r2SCAN meta-GGA gives MnNi5S in P4/mmm a bulk modulus K of 177 GPa.
r2SCAN meta-GGA gives TaCuSn₂ in P4/nmm, No. 129 a reflectivity at 450 nm of 54 %, a reflectivity at 550 nm of 55 %, a reflectivity at 633 nm of 55 % and a reflectivity at 650 nm of 55 %.
r2SCAN meta-GGA predicts that ZrTiCu in I4mm, No. 107 has an average volume per atom of 17.2 Å³ per atom.
r2SCAN meta-GGA gives YMgCu₂Ge₂ in P3̄m1, No. 164 an electron occupation of the 4d subshell per yttrium atom of 2.2, a band center ε_4d − E_F of occupied Y states of -2.51 eV, an electron occupation of the 3d subshell per copper atom of 9.7, a band center ε_3d − E_F of occupied Cu states of -3.42 eV, an electron occupation of the 4s subshell per germanium atom of 1.5 and a band center ε_4s − E_F of occupied Ge states of -8.96 eV.
r2SCAN meta-GGA gives YMg14Mn in Amm2 an Y-4d N(E_F) per eV per Y atom of 1.56 and a Mn-3d N(E_F) per eV per Mn atom of 0.60.
r2SCAN meta-GGA predicts that CaMgCu in Cmcm has an interband part of Im ε(ω) at a photon energy of 3 eV of 3.9 and an interband part of Im ε(ω) at a photon energy of 5 eV of 2.6.
r2SCAN meta-GGA predicts that ordered MnAs₀.₅P₀.₅ in Pmma, No. 51 has an As magnetic moment of -0.15 μ_B and a P magnetic moment of -0.17 μ_B.
r²SCAN+rVV10 predicts that KInPaCl6 in P-31c has an E_f of -2.00 eV per atom.
r²SCAN+U gives BiNiCrO5 in P-1 a saturation magnetic polarisation J_s of 0.11 T.
r2SCAN meta-GGA gives Cu₂FeInS₄ in I4̄2m, No. 121 a bulk modulus K of 80 GPa.
HSE06 hybrid DFT predicts that Rb4IrO6 in R-3c has a calculated min. direct gap of 1.33 eV.
r²SCAN+U predicts that LiMnCr₂F₈ in Cmm2, No. 35 has a distance between the nearest chromium and fluorine atoms of 1.90 Å, a distance between the nearest lithium and fluorine atoms of 2.07 Å and a distance between the nearest manganese and fluorine atoms of 2.10 Å.